Simulation summary

- Y4SiTeSe2 (space group P2/m): r²SCAN+rVV10 elastic stiffness constant C11 130 GPa, elastic stiffness constant C12 39.0 GPa, elastic stiffness constant C13 50.7 GPa, elastic stiffness constant C22 134 GPa, elastic stiffness constant C23 53.2 GPa, elastic stiffness constant C33 118 GPa